Q: What does r2SCAN meta-GGA give for Al segregant at the Ta-terminated Mo(110)/WC-type TaN(0001) coincidence interface (substituting for Mo 3.5 Å from the interface plane, one solute atom per 1.05 nm², matched at 15:14 surface cells, rotated by 0.4°, TaN strained by 1.4% and -0.7%) (remark: not checked against measurements; an idealized interface, with no sites tried inside the TaN)?
A: The solute segregation energy, referenced to a substitutional site in bulk Mo (negative values favour segregation) is 0.02 eV.